DFT results

Within GW (G0W0 from LDA), Ba2Cl2PTl in No. 187 ([1-100] axis strained uniaxially by -2.25%) is found to have a calculated energy gap of 1.39 eV. In2Ga5Sb7 in R3m was studied in HSE06, where its calculated energy gap equals 0.28 eV. Within LDA, AgNiSi2Zr in No. 119 is found to have a calculated energy gap of 0.00 eV. Within rMS-RPBEl, As2Be in No. 15 is found to have a calculated energy gap of 0.61 eV. Br2Cl4Ti3 in No. 156 (at the lattice parameters of Zr3Br2Cl4) was studied in rev-vdW-DF2, where its calculated energy gap equals 0.39 eV. Within PBEsol, TaVGe in Imma (-1.6% uniaxial strain along [100]) is found to have a calculated energy gap of 0.00 eV. AgCu2InPd2 in No. 187 (at p = 8 GPa) was studied in HSE06, where its calculated energy gap equals 0.00 eV. Within PBEsol, C3N4Ti5Zr2 in No. 160 (biaxially strained by +2.4% in the (0001) plane) is found to have a calculated energy gap of 0.00 eV. Within PBEsol, As4CdGa2Si in No. 121 is found to have a calculated energy gap of 0.34 eV. KCN in R3m (at 20 GPa) was studied in RS-DDH, where its calculated energy gap equals 7.05 eV. CHf3N2 in No. 12 (C2/m ordering, 44% unlike pairs) was studied in TPSS, where its calculated energy gap equals 0.00 eV. Within r²SCAN+D3(BJ), Se8VW3 in No. 187 (biaxially strained by +1.6% in the (10-10) plane) (remark: doubtful: so small a gap may close between the k-points) is found to have a calculated energy gap of 0.07 eV. CaC4O4 in I41/amd was studied in PBE0, where its calculated energy gap equals 6.25 eV. Ga3In2P2Sb3 in No. 119 was studied in SCAN, where its calculated energy gap equals 0.00 eV. Within PBEsol, Cu2LaLiNi2 in No. 164 (under biaxial strain of +2% in the (10-10) plane, other dimensions fixed) is found to have a calculated energy gap of 0.00 eV. Within LDA (VWN), inverse Heusler Ti2FeGa in F-43m (-1.2% uniaxial strain along [111]) is found to have a calculated energy gap of 0.00 eV.